First-principles data

r2SCAN on r2SCAN+rVV10 geometries gives a surface O atom (bonded to H and Si, and to Al of the adsorbate; 0.1 Å below the adsorbate-free surface's top heavy atom) beside the adsorbed product of the step O-AlEt2* + NH3 → O-AlEt(NH2)* + C2H6 (earlier: AlEt3 monomer binds at O-H and loses Et as C2H6) on silanol-terminated SiO₂ (α-cristobalite, (101) face) with 4.9 single ≡Si–OH sites per nm² (coverage 0.61 × 10¹⁴ cm⁻²) (remark: the product may have lower forms) a Bader charge of O (ground state) of -1.53 e and a Bader charge of O (with the core hole, counting its charge) of -0.98 e.